gas-phase reaction MoO(OtBu)4 → MoO(OH)(OtBu)3 + Me2C=CH2 by ωB97M-V//PBE0-D3(BJ) (remark: not checked against measurements) => molar enthalpy of reaction, Δ_rH_m, at 298 K 60.0 kJ mol⁻¹, Gibbs free energy of reaction at 298 K and 1 bar 1 kJ mol⁻¹, Gibbs free energy of reaction at 500 K and 1 bar -40 kJ mol⁻¹, Gibbs free energy of reaction at 700 K and 1 bar -81 kJ mol⁻¹
gas-phase reaction Zn(OMe)2 + H2O → Zn(OH)(OMe) + MeOH by ωB97M-V//PBE0-D3(BJ) (remark: not checked against measurements) => molar enthalpy of reaction, Δ_rH_m, at 298 K -7.9 kJ mol⁻¹, Gibbs free energy of reaction at 298 K and 1 bar -14 kJ mol⁻¹, Gibbs free energy of reaction at 500 K and 1 bar -19 kJ mol⁻¹, Gibbs free energy of reaction at 700 K and 1 bar -25 kJ mol⁻¹
the gas-phase reaction Hf(MeCp)2Me(OMe) + HF → Hf(MeCp)MeF(OMe) + MeCpH by r2SCAN-D4//PBE0-D3(BJ) (remark: not checked against measurements) => molar enthalpy of reaction, Δ_rH_m, at 298 K -57.0 kJ mol⁻¹
the gas-phase reaction WEt6 + H2O → WEt5(OH) + C2H6 by CCSD(T)//PBE0-D3(BJ) (remark: not checked against measurements) => molar enthalpy of reaction, Δ_rH_m, at 298 K -142.9 kJ mol⁻¹
gas-phase reaction Se(OMe)2 + NH3 → Se(NH2)(OMe) + MeOH by PBE0-D3(BJ) (remark: not checked against measurements) => molar enthalpy of reaction, Δ_rH_m, at 298 K -9.5 kJ mol⁻¹, reaction entropy at 298 K and 1 bar 20 J/(mol K)
ligand redistribution MoO2Cl2(g) + AlH(CH3)2(g) → MoH(O)2Cl(g) + Al(CH3)2Cl(g) by CCSD(T)//ωB97X-D3(BJ) (remark: not checked against measurements) => H(products) − H(reactants) at 298 K -44.4 kJ mol⁻¹
gas-phase reaction SeMe2 + H2O → SeMe(OH) + CH4 by r2SCAN-D4//PBE0-D3(BJ) (remark: not checked against measurements) => molar enthalpy of reaction, Δ_rH_m, at 298 K 43.5 kJ mol⁻¹
the gas-phase reaction Hf(OMe)4 + NH3 → Hf(NH2)(OMe)3 + MeOH by ωB97M-V//PBE0-D3(BJ) (remark: not checked against measurements) => molar enthalpy of reaction, Δ_rH_m, at 298 K 71.2 kJ mol⁻¹, Gibbs free energy of reaction at 298 K and 1 bar 59 kJ mol⁻¹, Gibbs free energy of reaction at 500 K and 1 bar 47 kJ mol⁻¹, Gibbs free energy of reaction at 700 K and 1 bar 35 kJ mol⁻¹
gas-phase oxidative addition Ru(chd)(CO)2 + H2 → RuH2(chd)(CO)2, chd: 1,3-cyclohexadiene by r2SCAN-D4//ωB97X-D3(BJ) (remark: the same calculation in ωB97M-V missed its lab check on transition metals' reaction enthalpies; a species has a lower, rearranged form; the path may end in a higher isomer of the product) => H(products) − H(reactants) at 298 K -50.5 kJ mol⁻¹
the gas-phase abstraction Ni(dmap)2 + H → Ni(CH3N(CH2)CH2CH(CH3)O)(dmap) + H2, dmap: 1-dimethylamino-2-propoxide by ωB97M-V//ωB97X-D3(BJ) (ωB97X-V for some structures) (remark: this method missed its lab check on transition metals' reaction enthalpies; spin-contaminated) => H(products) − H(reactants) at 298 K -49.7 kJ mol⁻¹, reaction Gibbs free energy (T = 100 °C, p = 1 bar) -65.6 kJ mol⁻¹, reaction Gibbs free energy (T = 200 °C, p = 1 bar) -69.6 kJ mol⁻¹, reaction Gibbs free energy (T = 300 °C, p = 1 bar) -73.5 kJ mol⁻¹, reaction Gibbs free energy (T = 400 °C, p = 1 bar) -77.4 kJ mol⁻¹
gas-phase reaction Sc(tBu)3 → ScH(tBu)2 + Me2C=CH2 by r2SCAN-D4//PBE0-D3(BJ) (remark: not checked against measurements) => molar enthalpy of reaction, Δ_rH_m, at 298 K 103.2 kJ mol⁻¹
gas-phase reaction CH3C(CH2)NC(CH3)NC(CH3)CH3 → CH3C(CH2)NCNC(CH3)CH3 + CH3 by CCSD(T)//PBE0-D3(BJ) (remark: not checked against measurements) => 298 K enthalpy of reaction 352.4 kJ mol⁻¹